{"compound": "ZnPdF4", "space_group": "I-4", "method": "DFT-r2SCAN", "remark": "elastically unstable", "elastic constant C11 [GPa]": -17.6, "elastic constant C12 [GPa]": 145, "elastic constant C13 [GPa]": 21.6, "elastic constant C33 [GPa]": 26.5, "elastic constant C44 [GPa]": 5.7, "elastic constant C66 [GPa]": 15.4}
{"compound": "C12H8MnN2Se3Sn", "space_group": "P-1", "method": "r²SCAN+rVV10", "elastic constant C24 [GPa]": 0.8, "elastic constant C25 [GPa]": -0.2, "elastic constant C26 [GPa]": -2.8, "elastic constant C34 [GPa]": -0.3, "elastic constant C35 [GPa]": 2.4, "elastic constant C36 [GPa]": -3.0}
{"compound": "W2C", "space_group": "Pnnm", "method": "DFT-r2SCAN", "elastic constant C44 [GPa]": 176, "elastic constant C55 [GPa]": 178, "elastic constant C66 [GPa]": 228}
{"compound": "Lu2Mo3O12", "space_group": "C2/c", "method": "DFT-r2SCAN", "elastic constant C46 [GPa]": -1.0}
{"compound": "Cu2ZnSnSeS3", "space_group": "P1", "method": "DFT-r2SCAN", "elastic constant C24 [GPa]": 0.1, "elastic constant C25 [GPa]": 0.2, "elastic constant C26 [GPa]": 0.0, "elastic constant C34 [GPa]": 0.0, "elastic constant C35 [GPa]": -0.9, "elastic constant C36 [GPa]": 0.3}
{"compound": "ThSiTe", "space_group": "I4/mmm", "method": "r²SCAN+rVV10", "elastic constant C11 [GPa]": 144, "elastic constant C12 [GPa]": 46.9, "elastic constant C13 [GPa]": 62.3, "elastic constant C33 [GPa]": 103, "elastic constant C44 [GPa]": 57.8, "elastic constant C66 [GPa]": 65.4}
{"compound": "SrGaSbO5", "space_group": "C2/c", "method": "DFT-r2SCAN", "remark": "elastically unstable", "elastic constant C46 [GPa]": 33.9}
{"compound": "ordered TiPdGa0.5Al0.5", "space_group": "P-6m2", "method": "DFT-r2SCAN", "elastic constant C11 [GPa]": 281, "elastic constant C12 [GPa]": 122, "elastic constant C13 [GPa]": 91.9, "elastic constant C33 [GPa]": 188, "elastic constant C44 [GPa]": 35.6}